{"formula": "L12 Pt3Er", "xc": "HSE06", "spin polarization P close to the Fermi level [%]": -6.56, "highest spin moment of any atom [μB]": 2.962}